Computed values

Formula; Space group; Case; Method; E_f [eV atom⁻¹]
Ba2Se6SnTi; Fm-3m, #225; -; TPSS; -1.20
ordered Ge1.5Sn1.5C; Cm, #8; -; HSE06; 0.63
AgAu4Ti; C2/m, #12; -; r²SCAN; -0.22
ordered ZnS0.25Se0.5Te0.25; P-4m2, #115; -; r²SCAN; -0.78
ordered KNa0.5Li0.5ZnTe2; C222, #21; -; GGA-PBEsol; -0.75
BaCuRh2; R-3m, #166; -; GGA-PBEsol; -0.04
Zn4TeSe3; Cm; -; HSE06; -0.68
C2Hf2NbTi; Pm, #6; -; HSE06; -0.71
ordered Li3Sb0.5As0.5; P4/nmm, #129; 2:2 superlattice; PET-OMAD-S (machine-learned potential); -0.68
ordered W2.5Mo0.5Al; P-4m2, #115; -; mBEEF; -0.12
Nb2CdCl6; C2/m; -; HSE06+D3(BJ); -1.24
CNRu2Ti2; Pm, #6; -; r²SCAN; -0.62